DFT results

Calculations on Al2MnCr2Mo (P4mm, no. 99) with DFT (r2SCAN) yield an average interband ε₂ between 800 and 2500 nm of 24.
With DFT (r2SCAN), we obtain for AlNi3Mg2 (P63/mmc, no. 194) a Fermi-level density of states of 0.44 per eV per atom.